Ti3PtN [Pm-3m] by TPSS => density of states within about 0.2 eV of the Fermi level 0.743 states/eV per atom
Al3Sn [Pm-3m] by WC => density of states within about 0.2 eV of the Fermi level 0.419 states/eV per atom
ZrNiP [P-6m2] by r2SCAN => density of states within about 0.2 eV of the Fermi level 0.566 states/eV per atom, mean Fermi velocity 4.033 10⁵ m/s, Drude plasma energy (mean over directions) 4.414 eV, Drude plasma energy (in the basal plane) 4.392 eV, Drude plasma energy (along c) 4.457 eV, resistivity times mean free path, ρλ (mean over directions) 11.46 10⁻¹⁶ Ω m²
TaNbWMo [I4/mmm], -1% biaxial strain in the (001) plane by PBEsol => density of states within about 0.2 eV of the Fermi level 0.591 states/eV per atom, energy relative to the unstrained cell 4.763 meV/atom, mean in-plane stress, positive in tension -4.494 GPa
Nb3Si2 [P4/mbm] by LDA => density of states within about 0.2 eV of the Fermi level 0.670 states/eV per atom
WMnFeAl [F-43m], +1% biaxial strain in the (001) plane by optB88-vdW => density of states within about 0.2 eV of the Fermi level 0.221 states/eV per atom, mean Fermi velocity 2.150 10⁵ m/s, energy relative to the unstrained cell 3.585 meV/atom, mean in-plane stress, positive in tension 4.571 GPa
titanium mononitride, +2% biaxial strain in the (111) plane, other dimensions held by HSE06 => density of states within about 0.2 eV of the Fermi level 0.339 states/eV per atom, mean Fermi velocity 8.825 10⁵ m/s, energy relative to the unstrained cell 16.87 meV/atom, mean in-plane stress, positive in tension 13.79 GPa
Pt3In [P6_3/mmc] by HISS => density of states within about 0.2 eV of the Fermi level 0.664 states/eV per atom